Compound & Case & Functional & Remark & Distance from the attacked W to the leaving O [Å] & Distance from the attacked W to the molecule's attacking H [Å] & Distance from the molecule's attacking H to the transferred H [Å] & Distance from the leaving O to the transferred H [Å] \\
\hline
amorphous WO3 & reaction W-O + H2 → W-H + H-O of one molecule with one W-O bond, at one 1.83 Å bond picked as typical, with the attacked W bonded to 6 O, and the leaving O to 2 W at an angle of 112° to the bond, with the molecule beside it, before it reacts & r²SCAN+rVV10 & a learned potential made the glass; its cells are open ones, with large voids & 1.83 & 3.85 & 0.75 & 3.61 \\